Calculated properties

[DFT (PBEsol)] ThTiI6 [R3, #146]: bandwidth W of the frontier d states = 0.31 eV, maximum hopping amplitude t_max of the frontier d bands = 0.036 eV, on-site energy spread within the frontier d manifold = 0.02 eV
[DFT (PBEsol)] KCuAlF6 [P4mm, #99], bands: pbesol: bandwidth W of the frontier d states = 2.96 eV, maximum hopping amplitude t_max of the frontier d bands = 0.390 eV, on-site energy spread within the frontier d manifold = 1.04 eV